Simulation summary

[DFT (r2SCAN)] Mn3PdSi [P212121], element: N: computed bandgap of the N-filled structure = 0.00 eV